A-type La$_{2}$O$_{3}$, Sc atom occupying a La lattice site, charge -1, spin 1/2, about Cs symmetry, nucleus: La with 7 O at 2.36 to 2.87 Å, 3.8 Å from the atom with the most spin, mean of 2 alike by HSE06 (remark: hardly checked against measurements for such a metal; the cell is far too small for this state; the orbital term is left out, and may be large; the isotropic part lacks core polarization) -> isotropic hyperfine constant a$_{iso}$ of ¹³⁹La -8.34 MHz, lanthanum-139 axial hyperfine parameter b (with A∥ = a + 2b) 3.36 MHz
α-Al$_{2}$O$_{3}$, complex of a Hf atom occupying an Al lattice site and a La atom occupying an Al lattice site, charge +2, spin 1/2, about C1 symmetry, nucleus: La with 11 O at 2.13 to 3.06 Å, part of the defect, 4.13 Å from the atom with the most spin by HSE06 (remark: the isotropic part lacks core polarization) -> isotropic hyperfine constant a$_{iso}$ of ¹³⁹La 44.9 MHz, lanthanum-139 axial hyperfine parameter b (with A∥ = a + 2b) 48.0 MHz